With HSE06+D3(BJ)-ATM, we obtain for the (10-10) surface of wurtzite AlN [P63mc] (10.8 Å film) an ionization energy of 6.4 eV. As measured, AlN (P63mc) has an ionisation energy of 9.5 eV (air-exposed epitaxial film, unchanged after sputter and anneal, synchrotron ARUPS).
With PET-OMAD-S (machine-learned potential), we obtain for a neutral selenium vacancy in ordered Mg0.5Zn0.5S0.75Se0.25 [No. 156] (32-atom cell, from the pure elements) a formation energy of 3.6 eV.
With GGA-PBEsol, we obtain for a neutral nitrogen vacancy in WN [No. 164] (36-atom cell, W-rich) a formation energy of 0.7 eV.
With MACE-MPA-0 (machine-learned potential), we obtain for SnCuAg2 [No. 6] (remark: without LO-TO splitting) a highest zone-center phonon of 152 cm⁻¹.